{"formula": "trigonal InGaSiF6", "sg": "P3m1", "xc": "r²SCAN", "EFG tensor eigenvalue Vzz for In [×10²¹ V/m²]": -0.175, "ηQ(In)": 0.00, "absolute value of eQV_zz/h at the indium nucleus [MHz]": 3.26, "highest NQR transition frequency for In [MHz]": 0.544, "EFG tensor eigenvalue Vzz for Ga [×10²¹ V/m²]": -0.99, "ηQ(Ga)": 0.00}